{"compound": "NbMoPt6", "space_group": "P4/mmm", "system": "-1.5% biaxial strain in the (001) plane", "method": "DFT-PBEsol", "electronic density of states near the Fermi level (within about 0.2 eV) [states/eV per atom]": 0.999, "spin polarization near the Fermi level [%]": 34.57, "largest atomic spin magnetic moment [μ_B]": 1.387, "strain energy [meV/atom]": 8.210, "direction-averaged in-plane stress σip (positive for tension) [GPa]": -5.631}
{"compound": "Ti2WCu6", "space_group": "P6/mmm", "method": "EAM (force field)", "remark": "without LO-TO splitting", "ω_max(Γ) [cm^-1]": 257}
{"compound": "C18H12Br4", "space_group": "P-1", "method": "HSE06+D3(BJ)", "heat of formation [eV per atom]": 0.01}
{"compound": "Mg4NiSTe4", "space_group": "I-4", "method": "DFT-PBEsol", "net spin moment [Bohr magnetons per atom]": 0.20}
{"compound": "Ga2AlP3", "space_group": "Cm", "method": "DFT (r2SCAN)", "cell parameter a [Å]": 14.32, "unit cell dimension b [Å]": 3.849, "cell parameter along the c axis [Å]": 9.199, "D_calc [g/cm3]": 3.531, "average nearest-neighbor distance [Å]": 2.360, "lattice parameter β (conventional cell) [°]": 105.9}
{"compound": "CdSc4Sb4Se", "space_group": "R3m", "method": "PET-MAD-S 1.6 (machine-learned potential)", "min. optical phonon freq. at Γ (imag. as negative) [cm^-1]": 17.49}
{"compound": "ZrSnSe4", "system": "isolated sheet, -0.5% biaxial strain in its plane", "method": "DFT (r2SCAN)", "average nearest-neighbor distance [Å]": 2.692, "vertical distance between the top and bottom atoms [Å]": 3.171, "d_min(Zr–first shell) [Å]": 2.690, "maximum distance from Zr to its first-shell neighbors [Å]": 2.742}
{"compound": "HfFe2Al", "space_group": "Fm-3m", "system": "+2% uniaxial strain along [110]", "method": "hybrid DFT (HSE06)", "calculated energy band gap [eV]": 0.00}
{"compound": "Na2H2Te", "space_group": "C2/c", "method": "DFT (r2SCAN)", "heat of formation [eV per atom]": -0.65}
{"compound": "La2Zr2S7", "space_group": "Fd-3m", "method": "DFT-PBEsol", "polycrystalline Poisson's ratio ν (Hill average)": 0.325, "longitudinal acoustic velocity (polycrystalline average) [km/s]": 5.346, "polycrystalline shear wave velocity [km/s]": 2.720, "Debye temperature (elastic) [K]": 314.4}
{"compound": "TiSn2NbSe8", "space_group": "P3m1", "method": "rVV10", "electronic density of states near the Fermi level (within about 0.4 eV) [states/eV per atom]": 0.388}
{"compound": "C10H4N2S2", "space_group": "P-1", "system": "-1% biaxial strain in the (010) plane", "method": "HSE06+D3", "calculated Eg (direct) [eV]": 3.010, "reciprocal of the direction-averaged inverse hole effective mass [mₑ]": 2.050}